compound & space group & functional & result \\
\hline
tetragonal La$_4$SnBi$_2$ intermetallic & I$\bar{4}$2d, #122 & r2SCAN+rVV10 & volume per atom 34.0 A^3/atom \\
Ti2Ni9Pd & P4/mmm & r2SCAN + SOC & orbital contribution to the Ti magnetic moment with spins oriented along the c axis -0.001 Bohr magnetons; orbital contribution to the Pd magnetic moment with spins oriented along the c axis 0.035 Bohr magnetons; orbital contribution to the Ti magnetic moment with spins oriented along the a axis -0.002 Bohr magnetons; orbital contribution to the Pd magnetic moment with spins oriented along the a axis 0.025 Bohr magnetons \\